Simulation summary

| Compound | Case | Method | Remark | Result |
|---|---|---|---|---|
| pair of W(110) electrodes separated by amorphous HfO2 | W atom (bonded to 2 O at 2.18 to 2.22 Å and 10 W at 2.65 to 3.32 Å; in the electrode's outer plane) in a stack | LAK ΔSCF on r²SCAN geometries | atoms' shifts narrowly missed their lab check; one small model of the interface; the stack has a lower, rebuilt form | W 4f7/2 XPS peak position in binding energy (E_F = 0, calibrated to one measured peak) 31.53 eV; ΔE_B(W 4f) relative to the mean line inside the electrode 0.37 eV |
| bare (110)-oriented tungsten surface | surface W atom (bonded to 10 W, and to O and C of the adsorbate; 0.1 Å above the adsorbate-free surface's top heavy atom; one of 2 alike) beside reacted CO2 (split into CO (on W) and O (on W)), coverage 0.88 per nm² | RPBE ΔSCF on r²SCAN+rVV10 geometries | its lab check passed, but had no case like this; other products may be lower | BE(W 4f7/2) relative to the Fermi edge with single-line experimental calibration 31.36 eV; W 4f7/2 core-level shift with respect to the substrate line -0.03 eV |
| AlN(10-10) surface with every topmost Al capped by one NH2 and every topmost N by one H | W atom (in F5W; bonded to 5 F, and to N of the surface) of the adsorbed product of the step N-H* + WF6 → N-WF5* + HF, coverage 1.08 per nm² | r²SCAN ΔSCF on r²SCAN+rVV10 geometries | its lab check passed, but had no case like this; its calibration, in a metal, may not carry over; the product may have lower forms; less sure, as electrons probably drifted into a level that the hole pulls down; functionals disagree widely; less sure for a transition metal in a compound | tungsten 4f7/2 ionisation energy referred to the adsorbate-free surface's vacuum level after calibration against a single measured line 39.41 eV |
| bare (111)-oriented iridium surface | W atom (in C4O4W; bonded to 4 C, and to 3 Ir of the surface) of reacted W(CO)6 (split into C4O4W (on Ir) and 2 × CO (on Ir)), coverage 0.98 per nm² | r²SCAN ΔSCF on r²SCAN+rVV10 geometries | its lab check passed, but had no case like this; its calibration, in a metal, may not carry over; other products may be lower; less sure for a transition metal in a compound | BE(W 4f7/2) relative to the Fermi edge with single-line experimental calibration 30.99 eV |
| α-cristobalite SiO2(101) surface with 4.9 single silanol groups per nm² | W atom (in F4H2NW; bonded to 4 F and N, and to O of the surface) of the adsorbed product of the step O-WF5* + NH3 → O-WF4(NH2)* + HF (earlier: WF6 binds at O-H and loses F as HF), coverage 0.61 per nm² | HSE06 ΔSCF on r²SCAN+rVV10 geometries | its lab check passed, but had no case like this; its calibration, in a metal, may not carry over; the product may have lower forms; less sure, as electrons probably drifted into a level that the hole pulls down; functionals disagree widely; less sure for a transition metal in a compound | tungsten 4f7/2 ionisation energy referred to the adsorbate-free surface's vacuum level after calibration against a single measured line 43.68 eV |
| bare, unpassivated (0001) surface of the α polymorph of Al2O3 | W atom (in F4W; bonded to 4 F, and to 3 O of the surface) of reacted WF6 (split into F4W (on Al and O) and 2 × F (on Al)), coverage 0.73 per nm² | r²SCAN ΔSCF on r²SCAN+rVV10 geometries | its lab check passed, but had no case like this; its calibration, in a metal, may not carry over; other products may be lower; less sure, as electrons probably drifted into a level that the hole pulls down; functionals disagree widely; less sure for a transition metal in a compound | tungsten 4f7/2 ionisation energy referred to the adsorbate-free surface's vacuum level after calibration against a single measured line 42.30 eV |
| orthorhombic Hf0.5Zr0.5O2 between W(001) electrodes with 6.0 more O per nm² | W atom (bonded to 1 H at 1.86 Å, 2 O at 2.16 to 2.17 Å and 6 W at 2.66 to 3.41 Å; bonded to the added H; in the electrode's outer plane that the polarization points towards) at interstitial H (0.4 Å outside the electrode's outer plane that the polarization points towards) in a stack | PBEsol ΔSCF on r²SCAN geometries | atoms' shifts narrowly missed their lab check; one small model of the interface; the stack has a lower, rebuilt form | W 4f7/2 XPS peak position in binding energy (E_F = 0, calibrated to one measured peak) 31.35 eV; shift in the tungsten 4f binding energy from its average in the interior of the electrode in the structure without the defect 0.30 eV; initial-state term of the W 4f XPS chemical shift, measured from the mean peak position within the electrode of the model without the defect 0.47 eV; W 4f final-state shift vs. the mean peak position in the electrode interior in the absence of the defect -0.17 eV |
| bare, unpassivated (100) TiN | W atom (bonded to 6 F, and to N of the surface) of intact adsorbed WF6, coverage 0.86 per nm² | PBEsol ΔSCF on r²SCAN+rVV10 geometries | its lab check passed, but had no case like this; its calibration, in a metal, may not carry over; less sure for a transition metal in a compound | BE(W 4f7/2) relative to the Fermi edge with single-line experimental calibration 33.69 eV |
| Ru(0001), with a quarter layer of O in hcp hollows (2×2) | W atom (in C5O5W; bonded to 5 C, and to 3 Ru of the surface) of reacted W(CO)6 (split into C5O5W (on Ru) and CO (on Ru)), coverage 0.99 per nm² | PBEsol ΔSCF on r²SCAN+rVV10 geometries | its lab check passed, but had no case like this; its calibration, in a metal, may not carry over; other products may be lower; less sure for a transition metal in a compound | BE(W 4f7/2) relative to the Fermi edge with single-line experimental calibration 31.06 eV |
| β-Si3N4(0001) surface with 6.0 NH2 and 6.0 NH groups per nm² | W atom (in F5H5HfN3W; bonded to N and 5 F) of the adsorbed product of the step Hf-N-H* + WF6 → Hf-N-WF5* + HF (earlier: HfCl4 binds at N-H and loses Cl as HCl, then NH3 replaces the grafted group's Cl with NH2, releasing HCl (three times)), coverage 0.67 per nm² | PBEsol ΔSCF on r²SCAN+rVV10 geometries | its lab check passed, but had no case like this; its calibration, in a metal, may not carry over; the product may have lower forms; less sure, as electrons probably drifted into a level that the hole pulls down; functionals disagree widely; less sure for a transition metal in a compound | tungsten 4f7/2 ionisation energy referred to the adsorbate-free surface's vacuum level after calibration against a single measured line 38.91 eV |
| h-BN on monolayer WSe2 | mean line of the regular W atoms inside the monolayer WSe2 in a stack | PBEsol ΔSCF on HSE06+D3(BJ) geometries | one small model of the interface | core-level W 4f7/2 binding energy (from the valence band maximum of monolayer WSe2, calibrated to one measured line) 31.60 eV |
| amorphous SiO2 between W(110) electrodes with 1.8 more O per nm² | W atom (bonded to 2 Si at 2.48 to 2.52 Å and 10 W at 2.67 to 3.15 Å; in the electrode's outer plane) in a stack | LAK ΔSCF on r²SCAN geometries | atoms' shifts narrowly missed their lab check; one small model of the interface; the stack has a lower, rebuilt form | W 4f7/2 XPS peak position in binding energy (E_F = 0, calibrated to one measured peak) 30.63 eV; ΔE_B(W 4f) relative to the mean line inside the electrode -0.55 eV |
| bare, unpassivated (110) RuAl | W atom (bonded to 6 F, and to Ru of the surface) of intact adsorbed WF6, coverage 1.00 per nm² | RPBE ΔSCF on r²SCAN+rVV10 geometries | its lab check passed, but had no case like this; partly dissociated, with a bond stretched by over 18%; its calibration, in a metal, may not carry over; at best metastable, as a reacted form is lower; less sure for a transition metal in a compound | BE(W 4f7/2) relative to the Fermi edge with single-line experimental calibration 33.88 eV |
| bare (110)-oriented molybdenum surface | W atom (bonded to 6 C, and to Mo of the surface) of intact adsorbed W(CO)6, coverage 0.89 per nm² | RPBE ΔSCF on r²SCAN+rVV10 geometries | its lab check passed, but had no case like this; partly dissociated, with a bond stretched by over 18%; its calibration, in a metal, may not carry over; less sure for a transition metal in a compound | BE(W 4f7/2) relative to the Fermi edge with single-line experimental calibration 31.47 eV |
| bare, unpassivated (-111) surface of the monoclinic polymorph of ZrO2 | W atom (in F5W; bonded to 5 F, and to 2 O of the surface) of reacted WF6 (split into F5W (on O and Zr) and F (on Zr)), coverage 0.75 per nm² | HSE06 ΔSCF on r²SCAN+rVV10 geometries | its lab check passed, but had no case like this; its calibration, in a metal, may not carry over; other products may be lower; less sure, as electrons probably drifted into a level that the hole pulls down; functionals disagree widely; less sure for a transition metal in a compound | tungsten 4f7/2 ionisation energy referred to the adsorbate-free surface's vacuum level after calibration against a single measured line 42.76 eV |